Calculated properties

| compound | space group | functional | remark | formation energy referenced to the I-42d phases of Ga2SiTe and Ga2GeTe [meV per atom] |
|---|---|---|---|---|
| ordered Ga2Si0.5Ge0.5Te | I-4 | HISS+SOC | doubtful: it includes the strain energy of another functional's geometry | 0.355 |